Computed values

We ran LAK on r²SCAN geometries on an In atom (neighbours O at 2.04, 2.10, 2.11 and 2.19 Å; H at 1.85 Å; nearest metal Zn at 2.91 Å; 1.85 Å from the defect) at interstitial H (charge 0; as H on metal; nearest metals Zn at 1.7 Å, In at 1.8 Å, Zn at 2.7 Å, Ga at 3.3 Å and In at 3.4 Å) in In-Ga-Zn oxide (amorphous, 1:1:2 metal atomic ratio) (remark: a learned potential made the glass; the structure isn't a minimum in HSE06; this form is never the stable one in HSE06) and found that its spin-up minus spin-down s-electron count in the atomic PAW sphere is -0.005 electrons, its atomic p spin population (PAW sphere) is 0.008 electrons and its on-site d spin population (PAW sphere) is 0.013 electrons.